Calculated properties

Formula; Symmetry; Method; Remark; Result
La2LuSnN; No. 123; PET-OMAD-S (machine-learned potential); -; bulk modulus 72 GPa
AgZn3InO5; No. 1; DFT-PBEsol; without LO-TO splitting; highest zone-center phonon 571 cm-1